Calculated properties

Y2Al3Ge (Pmm2) / r²SCAN / Y 4d orbital occupancy per atom 2.2 / occupied Y 4d band center relative to the Fermi level -2.03 eV / Al 3p orbital occupancy per atom 2.3 / occupied Al 3p band center relative to the Fermi level -2.93 eV / Ge 4s orbital occupancy per atom 1.2 / occupied Ge 4s band center relative to the Fermi level -9.60 eV
Fe12CoGe3 (Pm-3m) / r²SCAN / Fe 3d orbital occupancy per atom 6.8 / occupied Fe 3d band center relative to the Fermi level -2.73 eV / Co 3d orbital occupancy per atom 7.7 / occupied Co 3d band center relative to the Fermi level -3.32 eV / Ge 4s orbital occupancy per atom 1.5 / occupied Ge 4s band center relative to the Fermi level -10.16 eV
Fe6AlGe (P4/mmm) / r²SCAN / Fe 3d orbital occupancy per atom 6.8 / occupied Fe 3d band center relative to the Fermi level -2.70 eV / Al 3p orbital occupancy per atom 2.7 / occupied Al 3p band center relative to the Fermi level -3.82 eV / Ge 4s orbital occupancy per atom 1.5 / occupied Ge 4s band center relative to the Fermi level -10.09 eV
LaScSb (P4/nmm) / r2SCAN+rVV10 / Sb 5s orbital occupancy per atom 1.5 / occupied Sb 5s band center relative to the Fermi level -9.71 eV / Sb 5p orbital occupancy per atom 3.8 / occupied Sb 5p band center relative to the Fermi level -3.02 eV